low-density non-crystalline InGaZnO4 (mass density 5.53 g/cm³), O atom (bonded to 1 In, 1 Ga and 2 Zn at 1.87 to 2.14 Å), undefected host, quenched structure no. 8 by r²SCAN with semicore states (remark: such values missed their lab check; a learned potential made the glass) => electric quadrupole coupling constant C_Q of the O-17 nucleus 3.17 MHz